{"compound": "In3Ga2AlP6", "space_group": "P3m1, No. 156", "method": "TPSS", "remark": "doubtful: it includes the strain energy of another functional's geometry", "E_form [eV atom⁻¹]": -0.30}
{"compound": "Au3Zn", "space_group": "Pm-3m, No. 221", "method": "DFT (LDA)", "E_form [eV atom⁻¹]": -0.14}
{"compound": "HfNb3S8", "space_group": "I-42m, No. 121", "method": "AM05", "remark": "doubtful: it includes the strain energy of another functional's geometry", "E_form [eV atom⁻¹]": -0.84}
{"compound": "KLiTaNbO6", "space_group": "R3, No. 146", "method": "DFT (PBEsol)", "E_form [eV atom⁻¹]": -2.64}
{"compound": "Pb3ZrTi2O9", "space_group": "P-3m1, No. 164", "method": "r²SCAN+rVV10", "E_form [eV atom⁻¹]": -2.64}
{"compound": "LiMgIn2", "space_group": "F-43m, No. 216", "method": "PET-MAD-S 1.6 (machine-learned potential)", "E_form [eV atom⁻¹]": -0.15}
{"compound": "K3V3O8", "space_group": "P-3m1, No. 164", "method": "PBE+U", "E_form [eV atom⁻¹]": -2.44}
{"compound": "Co2NiCu", "space_group": "Imm2, No. 44", "method": "MACE-MPA-0 (machine-learned potential)", "E_form [eV atom⁻¹]": 0.09}
{"compound": "SmCo4Sb12", "space_group": "Im-3, No. 204", "method": "DFT (PBE)", "E_form [eV atom⁻¹]": -0.23}
{"compound": "Ag3NbS4", "space_group": "P-43m, No. 215", "method": "DFT (PBEsol)", "E_form [eV atom⁻¹]": -0.48}
{"compound": "Cd4SSeTe2", "space_group": "P3m1, No. 156", "system": "P3m1 order with 10% unlike pairs", "method": "SevenNet-l3i5 (machine-learned potential)", "E_form [eV atom⁻¹]": -0.52}
{"compound": "GaB3SbAs3", "space_group": "Ima2, No. 46", "method": "DFT (PBE)", "remark": "doubtful: it includes the strain energy of another functional's geometry", "E_form [eV atom⁻¹]": 0.21}
{"compound": "CoTeO4", "space_group": "P21/c", "method": "PBE+U", "E_form [eV atom⁻¹]": -1.46}
{"compound": "rutile TaO2", "method": "LAK", "remark": "doubtful: it includes the strain energy of another functional's geometry", "E_form [eV atom⁻¹]": -2.88}
{"compound": "PdNiGeSi", "space_group": "Pm, No. 6", "method": "DFT (PBE)", "E_form [eV atom⁻¹]": -0.43}
{"compound": "HfCSi2Te8", "space_group": "P3m1", "method": "rev-vdW-DF2", "E_form [eV atom⁻¹]": 0.72}
{"compound": "Mn2PI", "space_group": "Cm", "method": "DFT (r2SCAN)", "remark": "doubtful: it includes the strain energy of another functional's geometry", "E_form [eV atom⁻¹]": -0.58}
{"compound": "Mg2SnSiP4", "space_group": "C2, No. 5", "method": "MACE-MPA-0 (machine-learned potential)", "E_form [eV atom⁻¹]": -0.39}
{"compound": "ilmenite-type CdGeO3", "method": "DFT (r2SCAN)", "E_form [eV atom⁻¹]": -1.66}
{"compound": "In4PAs3", "space_group": "Pmm2", "method": "DFT (LDA)", "E_form [eV atom⁻¹]": -0.21}
{"compound": "BaSrIn2O5", "space_group": "Cc, No. 9", "method": "PBEsol+D3", "remark": "doubtful: it includes the strain energy of another functional's geometry", "E_form [eV atom⁻¹]": -2.30}
{"compound": "GeSi5C5Sn", "space_group": "Cm, No. 8", "method": "DFT (PBE)", "E_form [eV atom⁻¹]": 0.29}
{"compound": "CdSnO2Se", "space_group": "P4/mmm", "method": "DFT (PBE)", "remark": "doubtful: it includes the strain energy of another functional's geometry", "E_form [eV atom⁻¹]": -0.72}
{"compound": "SrZnSeTe", "space_group": "R3m, No. 160", "method": "PET-OMat-S (machine-learned potential)", "E_form [eV atom⁻¹]": -0.99}
{"compound": "InB6Sb7", "space_group": "R3m, No. 160", "method": "DFT (PBE)", "E_form [eV atom⁻¹]": 0.38}
{"compound": "Cs2Pb2Cl5Br", "space_group": "Cmmm, No. 65", "method": "DFT (r2SCAN)", "remark": "doubtful: it includes the strain energy of another functional's geometry", "E_form [eV atom⁻¹]": -1.72}
{"compound": "CdSiSeTe2", "space_group": "R3m, No. 160", "method": "PBE+rVV10L", "remark": "doubtful: it includes the strain energy of another functional's geometry", "E_form [eV atom⁻¹]": -0.07}
{"compound": "Ta2Co", "space_group": "I4/mcm", "method": "DFT (PBE)", "remark": "doubtful: it includes the strain energy of another functional's geometry", "E_form [eV atom⁻¹]": -0.23}
{"compound": "In2GaP3", "space_group": "Cmc2_1, No. 36", "method": "PET-OMat-S+D3(BJ) (machine-learned potential)", "E_form [eV atom⁻¹]": -0.25}
{"compound": "TiRu2Al", "space_group": "P4/mmm, No. 123", "method": "DFT (PBE)", "E_form [eV atom⁻¹]": -0.74}
{"compound": "RbNaTa2O6", "space_group": "P4/mmm, No. 123", "method": "DFT (PBE)", "E_form [eV atom⁻¹]": -2.61}
{"compound": "Li2Cl3", "space_group": "R-3c, No. 167", "method": "WC", "E_form [eV atom⁻¹]": -1.42}